{"compound": "Pb2Mg2As2O8ClF", "space_group": "C2, No. 5", "method": "HSE06", "remark": "doubtful: the cell and its end members may not have kept one structure", "mixing energy relative to PbMgAsO4F and PbMgAsO4Cl in the C2/c structure [meV per atom]": 10.61}